DFT results

When wurtzite-derived Mg2N3Sb in No. 36 is calculated with r2SCAN meta-GGA, the bulk modulus is 125 GPa.
When VW3 in Fm-3m is calculated with r2SCAN meta-GGA, the bulk modulus is 292 GPa.
When Ba2LaNbO6 in No. 12 is calculated with r2SCAN meta-GGA, the bulk modulus is 129 GPa.
We ran DFT (PBE) on V9Ir7 in I4/mmm and found that its bulk modulus is 257 GPa.
When holmium oxychloride in No. 166 is calculated with r²SCAN+rVV10, the bulk modulus is 45 GPa.
We ran DFT (PBE) on Li2TiF6 in P42/mnm and found that its bulk modulus is 47 GPa.
We ran r2SCAN meta-GGA on K2O12Sr2W3 in No. 1 and found that its bulk modulus is 29 GPa.
We ran r2SCAN meta-GGA on Ag3Ba2P4Ta in No. 134 and found that its bulk modulus is 60 GPa.
When LuS8TlZr3 in No. 166 is calculated with r²SCAN+rVV10, the bulk modulus is 27 GPa.
We ran DFT (PBE) on Nb7Ti2V in No. 99 and found that its bulk modulus is 153 GPa.
We ran r2SCAN meta-GGA on MgCoNi2B2 in P6222 (no spin) and found that its bulk modulus is 212 GPa.
We ran r²SCAN+rVV10 on Cu2KNaO4 in No. 10 and found that its bulk modulus is 70 GPa.
We ran r2SCAN meta-GGA on AcNi2Al5 in Immm and found that its bulk modulus is 96 GPa.
We ran DFT (PBE) on TiNb in Fd-3m and found that its bulk modulus is 132 GPa.
We ran r2SCAN meta-GGA on CdGe2Li4Pd in No. 160 and found that its bulk modulus is 62 GPa.
We ran r²SCAN+U on Al2VO4(PO4) in P3221 and found that its bulk modulus is 24 GPa.
We ran r2SCAN meta-GGA on Heusler Cu2InLa and found that its bulk modulus is 79 GPa.
When Pb3SeZr5 in No. 193 is calculated with r2SCAN meta-GGA, the bulk modulus is 110 GPa.
When BNbRe2 in No. 63 is calculated with r2SCAN meta-GGA, the bulk modulus is 326 GPa.
We ran r2SCAN meta-GGA on Ba3Co2F4Si2 in No. 139 (spin-restricted) and found that its bulk modulus is 73 GPa.
When BeIr2LaSi in No. 129 is calculated with DFT (PBE), the bulk modulus is 146 GPa.
We ran r2SCAN meta-GGA on PbPdPt7Re in No. 139 and found that its bulk modulus is 230 GPa.
When Heusler Co2HfSn in Fm-3m is calculated with r2SCAN meta-GGA, the bulk modulus is 171 GPa.
When ClCuTe in No. 91 is calculated with r²SCAN+rVV10, the bulk modulus is 27 GPa.